First-principles data

Q: What does r2SCAN meta-GGA give for AgZn2AlS4 in I-42m, #121?
A: The largest shear thickness coupling k2 is 1.4 %, the largest clamped film e31f is 0.20 C/m² and the largest harvesting figure is 0.5 GPa.

Q: What does r2SCAN meta-GGA give for BaSc2F8 in C2, #5?
A: The largest shear thickness coupling k2 is 11.0 %, the largest clamped film e31f is 0.67 C/m² and the largest harvesting figure is 5.8 GPa.

Q: What does r2SCAN meta-GGA give for ZnSnTeO6 in P321, #150?
A: The largest shear thickness coupling k2 is 0.5 %, the largest clamped film e31f is 0.31 C/m² and the largest harvesting figure is 0.87 GPa.

Q: What does r2SCAN+U and HSE06 give for CuFeV4O12 in C2, #5?
A: The largest shear thickness coupling k2 is 0.8 %, the largest clamped film e31f is 0.31 C/m² and the largest harvesting figure is 0.96 GPa.

Q: What does r2SCAN meta-GGA give for NaSbP2S6 in P21, #4?
A: The largest shear thickness coupling k2 is 4.7 %, the largest clamped film e31f is 0.38 C/m² and the largest harvesting figure is 0.98 GPa.

Task: estimate the r2SCAN meta-GGA result for Ge2ON2 in Imm2, #44.
Answer: largest shear thickness coupling k2 5.2 %, largest clamped film e31f 0.38 C/m² and largest harvesting figure 2.4 GPa

Q: What does r2SCAN+U and HSE06 give for LaFeIrO6 in P312, #149?
A: The largest shear thickness coupling k2 is 0.7 %, the largest clamped film e31f is 0.62 C/m² and the largest harvesting figure is 1.3 GPa.

Q: What does r2SCAN meta-GGA give for wurtzite-stannite CZTS?
A: The largest shear thickness coupling k2 is 0.8 %, the largest clamped film e31f is 0.28 C/m² and the largest harvesting figure is 0.8 GPa.